YbOs2Si2 [I4/mmm], Ge substituting for Si, 1 in 10 by r2SCAN meta-GGA -> substitution energy E<sub>sub</sub> 0.7 eV
Au<sub>3</sub>Co<sub>2</sub>Ti<sub>3</sub> [P-62m, hexagonal] by r2SCAN+rVV10 -> near-Fermi-level density of states (DOS, window half-width ≈ 0.4 eV) 0.653 states/eV per atom
Sn<sub>4</sub>CuNi<sub>2</sub>(10-11) [R-3m, rhombohedral], 10.7 Å film by HSE06 hybrid DFT -> near-Fermi-level density of states (DOS, window half-width ≈ 0.2 eV) 0.305 states/eV per atom
Bi<sub>4</sub>ZnMgCa<sub>2</sub> [I-4m2, tetragonal], neutral O interstitial (O<sub>i</sub>), 32-atom cell, from the pure elements by SevenNet-l3i5 (machine-learned potential) -> defect formation enthalpy ΔH<sub>f</sub> -3.1 eV
RhZrAs(110) [F-43m, cubic], 8.5 Å film by PET-OMat-S (machine-learned potential) -> surface formation energy 1.6 J/m^2
RhAs(100) [Pnma, orthorhombic], 8.4 Å film by DFT-LDA -> near-Fermi-level density of states (DOS, window half-width ≈ 0.2 eV) 0.654 states/eV per atom
ZnPdRhFe [F-43m, cubic], Fe-site Mn (Mn<sub>Fe</sub>), 1 in 8 by SevenNet-0 (machine-learned potential) -> substitution energy E<sub>sub</sub> -0.2 eV
Ga<sub>5</sub>Mn<sub>2</sub>, (100) slab, about 9 Å thick by HSE06 hybrid DFT -> magnetic moment per atom 0.9 μB/atom
Pd<sub>2</sub>Se<sub>3</sub>(0001) [R-3c, rhombohedral], 8.2 Å film by r2SCAN meta-GGA -> surface formation energy 0.3 J/m^2
BiAu<sub>4</sub>Pd<sub>5</sub>(110) [P4/mmm, tetragonal], 9.5 Å film by HSE06 hybrid DFT (remark: doubtful: it includes the strain energy of another functional's geometry) -> surface formation energy 0.9 J/m^2
Pd<sub>4</sub>SrSi<sub>4</sub>, (100) slab, about 8 Å thick (on the ordered crystal's own axes), with Pt for the outermost Pd by optB86b-vdW -> work function φ 4.6 eV
IrMgRbCl<sub>6</sub> [P312, trigonal] by DFT-LDA (remark: doubtful: it includes the strain energy of another functional's geometry) -> formation energy from the elements -1.5 eV per atom
Sc2N [R-3m] by r2SCAN meta-GGA -> formation energy from the elements -1.4 eV per atom
Mg7In2 [P-31m] by DFT (PBEsol) (remark: doubtful) -> near-Fermi-level density of states (DOS, window half-width ≈ 0.2 eV) 0.329 states/eV per atom
TiNiSi [P-62m], (10-10) surface, 20.9 Å film by DFT (PBEsol) -> work function φ 3.7 eV
Zn<sub>7</sub>V [Fm-3m, cubic], Zn-site Ga (Ga<sub>Zn</sub>) (next to 12 Zn), 1 in 28 by DFT-LDA (remark: doubtful: it includes the strain energy of another functional's geometry) -> substitution energy E<sub>sub</sub> 0.5 eV